Computed values

Calculations on a surface Hf atom (bonded to 5 O, and to S of the adsorbate; 1.7 Å below the adsorbate-free surface's top heavy atom) beside reacted EtSH (split into C2H5S (on Hf) and H (on O)) on bare a-HfO<sub>2</sub> (coverage 0.84 × 10¹⁴ cm⁻²) with HSE06 ΔSCF on r2SCAN+rVV10 geometries (remark: its lab check passed, but had no case like this; one small patch, and a learned potential made the glass; other products may be lower; less sure for a transition metal in a compound) yield a Hf 4f7/2 core-level shift with respect to the substrate line of -0.20 eV.